r2SCAN+rVV10 run on LiBaLaTeO6 (space group R3), (10-11) surface finished: surface energy = 0.97 J/m²
DFT-r2SCAN run on (0001)-oriented hexagonal Os2Re2ScB3C2 surface (space group P6_3/mmc) finished: surface energy = 3.32 J/m²
DFT-r2SCAN run on barium monoferrite (Fe2BaS4), (130) slab (remark: may be polar) finished: surface energy = 0.44 J/m²
DFT-r2SCAN run on MoN (space group P3m1), (10-11) surface finished: surface energy = 2.23 J/m²
r2SCAN+rVV10 run on (110)-oriented cubic SnPo surface (space group Fm-3m) finished: surface energy = 0.40 J/m²
DFT-r2SCAN run on (501)-oriented orthorhombic Pt4Ni3 surface (space group Immm) finished: surface energy = 1.91 J/m²
DFT-r2SCAN run on (10-12)-oriented trigonal LuCa2S3 surface (space group P-3m1) finished: surface energy = 0.60 J/m²
DFT-r2SCAN run on (10-12)-oriented trigonal NiSi5 surface (space group P-3m1), nonmagnetic calculation finished: surface energy = 1.51 J/m²
DFT-r2SCAN run on (100)-oriented FeNdO3 perovskite surface finished: surface energy = 1.35 J/m²
r2SCAN+rVV10 run on Tl9BiTe6 (space group I4/m), (211) surface (remark: perhaps lowered by a distortion) finished: surface energy = 0.37 J/m²
DFT-r2SCAN run on (010)-oriented orthorhombic TmB12C2 surface (space group Immm) finished: surface energy = 1.75 J/m²
r2SCAN+rVV10 run on (001)-oriented tetragonal SnCuSrLiSe4 surface (space group I-4) (remark: perhaps lowered by a distortion) finished: surface energy = 0.67 J/m²